Computed values

Calculations on Bi$_{3}$Mg$_{4}$Ba$_{2}$Sb [P3m1] with HSE06 with spin-orbit coupling yield a HSE06+SOC band gap of 0.62 eV, a HSE06 spin splitting at the valence band maximum of 0.000 meV, a Rashba parameter at the valence band maximum (HSE06) of 0.00 eV Å, a HSE06 spin splitting at the conduction band minimum of 2 meV, a Rashba parameter at the conduction band minimum (HSE06) of 0.22 eV Å and a fraction of the CBM spin texture along a single axis (HSE06) of 100 %.